Compound & Case & Theory & Remark & Activation barrier (from the adsorbed state) [eV] & Transition-state energy (relative to the separated reactants) [eV] & Reverse barrier (from the adsorbed products) [eV] & Overall barrier (largest rise from any state to a later one, desorption included) [eV] \\
\hline
α-cristobalite SiO$_{2}$(101) surface with 4.9 single silanols/nm² & etch step (*NH)SiF2(CH3) + HF(g) → *NH2 + SiF3(CH3)(g) (HF breaking the last Si-N back bond), 1.63 nm² surface cell & RPBE//r²SCAN+rVV10 & r2SCAN+rVV10 missed its lab check on barriers & 0.61 & 0.39 & 1.19 & 0.61 \\